Task: estimate the RPBE result for Mn segregated at the fcc Rh Σ5 (310)[001] symmetric tilt GB (1.09 solutes per nm² of boundary) (remark: the same calculation in r2SCAN missed its lab check; the functionals disagree on the sign).
Answer: ΔE_seg of the lowest-energy segregation site vs. the most stable bulk Rh site (negative = favourable) -0.05 eV